Computed values

B3LYP-D4/C-PCM with 12 explicit outer waters run on [MoO(H2O)5]²⁺(aq), octahedral, S = 0 (remark: a structure keeps a stray imaginary mode) finished: average Mo–O distance to the oxo ligands = 1.679 angstrom, average molybdenum–water bond length = 2.177 angstrom, average number of H-bonds donated to outer-shell waters = 9.7, average number of hydrogen bonds accepted from outer-sphere water molecules = 1
B3LYP-D4/C-PCM with 12 explicit outer waters run on [MoO(OH)4]⁻ in aqueous solution, square pyramidal, doublet finished: average Mo–O distance to the oxo ligands = 1.696 angstrom, average Mo–O(hydroxide) bond length = 1.987 angstrom, average number of H-bonds donated to outer-shell waters = 4, average number of hydrogen bonds accepted from outer-sphere water molecules = 7.7